Simulation summary

At the r2SCAN meta-GGA level, MnPdP (P-62m, hexagonal) (moments aligned ↑↑↓) (remark: doubtful) shows an energy relative to the ferromagnetically initialized state of 40.08 meV per Mn atom.

At the HISS level, MnAlGe (Pmmn) (spins 90° spiral) (remark: doubtful: it includes the strain energy of another functional's geometry) shows an energy relative to the ferromagnetically initialized state of 143.6 meV per Mn atom.